Calculated properties

TaWS2Se2, freestanding sheet by LDA → DOS near EF (about ±0.4 eV) 0.478 states/eV per atom
Hf5PtZn4(101) surface (P4/mmm), thickness t = 12.9 Å by r2SCAN+D3(BJ)-ATM+SOC (remark: doubtful: it includes the strain energy of another functional's geometry) → surface energy σ 2.18 J/m2